Simulation summary

| Formula | Space group | Case | Theory | Remark | Result |
|---|---|---|---|---|---|
| YbAl3B4O12 | R32 | neutral Al vacancy, 40-atom cell | SCAN | 4f moments left out | net spin magnetization integrated over the cell 3 μ_B; maximum site-projected spin moment 0.457 μ_B |
| Ba<sub>2</sub>AuInO<sub>4</sub> (barium gold indium oxide) | P4/mmm | substitutional Hg on the Au site, sublattice concentration 1/4 | GGA-PBEsol | - | net spin magnetization integrated over the cell 0.926 μ_B; maximum site-projected spin moment 0.129 μ_B |
| In<sub>4</sub>Sn<sub>3</sub>O<sub>12</sub> (indium tin oxide) | P1 | substitutional Hg on the In site (site 3 of 4), sublattice concentration 1/8 | DFT-LDA | - | net spin magnetization integrated over the cell 1 μ_B; maximum site-projected spin moment 0.210 μ_B |
| Mg<sub>3</sub>WO<sub>6</sub> (magnesium tungsten oxide) | P2<sub>1</sub>/c | substitutional Ta on the W site, sublattice concentration 1/4 | TASK | - | net spin magnetization integrated over the cell 0.998 μ_B; maximum site-projected spin moment 0.191 μ_B |
| kesterite Cu<sub>2</sub>ZnSnS<sub>4</sub> | - | substitutional Rh on the Sn site, sublattice concentration 1/4 | r²SCAN | doubtful | net spin magnetization integrated over the cell 1 μ_B; maximum site-projected spin moment 0.618 μ_B |
| Mg<sub>3</sub>ZnSi<sub>2</sub>O<sub>8</sub> | P-3m1 | substitutional Ga on the Si site, sublattice concentration 1/6 | r²SCAN | - | net spin magnetization integrated over the cell 1 μ_B; maximum site-projected spin moment 0.115 μ_B |
| Hf<sub>2</sub>VSnS<sub>8</sub> (hafnium vanadium tin sulfide) | P2/m | neutral Hf-site vacancy, calculated in a cell of 36 atoms | optPBE-vdW | - | net spin magnetization integrated over the cell 1.001 μ_B; maximum site-projected spin moment 0.193 μ_B |
| RbCdIrCl<sub>6</sub> (rubidium cadmium iridium chloride) | P312 | neutral F interstitial, calculated in a cell of 27 atoms | GGA-PBEsol | - | net spin magnetization integrated over the cell 1 μ_B; maximum site-projected spin moment 0.200 μ_B |
| α-KB<sub>3</sub>H<sub>8</sub> | - | substitutional C on the B site (4-fold site), sublattice concentration 1/12 | r²SCAN | - | net spin magnetization integrated over the cell 0.999 μ_B; maximum site-projected spin moment 0.257 μ_B |
| chalcopyrite AgAlS<sub>2</sub> | I-42d | substitutional W on the Ag site, sublattice concentration 1/8 | GGA-PBEsol | - | net spin magnetization integrated over the cell 4.926 μ_B; maximum site-projected spin moment 2.379 μ_B |
| Ga<sub>4</sub>AlP<sub>3</sub>As<sub>2</sub> | R3m | substitutional Cd on the Ga site (site 1 of 4), sublattice concentration 1/16 | HSE | doubtful | net spin magnetization integrated over the cell 0.000 μ_B; maximum site-projected spin moment 0.000 μ_B |
| SrH<sub>2</sub>PbO<sub>2</sub>Br<sub>2</sub> | Cm | substitutional N on the O site (2-fold site), sublattice concentration 1/16 | GGA-PBEsol | - | net spin magnetization integrated over the cell 1 μ_B |